At the r2SCAN meta-GGA level, ordered Rb1.5K0.5CuSb in #6 (-1.2% uniaxial strain along [100]) shows a longest distance from K to its first shell of neighbours of 4.583 Å and a mean transverse strain of 0.505 %.